HSE06 on r2SCAN geometries run on low-density a-InGaZnO4 model with ρ = 5.53 g·cm⁻³, Ga atom (bonded to 4 O; 3.51 Å from the defect) at an O vacancy holding two H (charge +2; as one H on metal and a hydroxyl; the missing O was bonded to 1 In, 1 Ga and 1 Zn; nearest metals Zn at 1.9 Å, In at 2.1 Å, Ga at 2.7 Å, Zn at 3.4 Å and Zn at 3.4 Å) (remark: such values missed their lab check; a learned potential made the glass) finished: quadrupole coupling C_Q of ⁷¹Ga = -29.9 MHz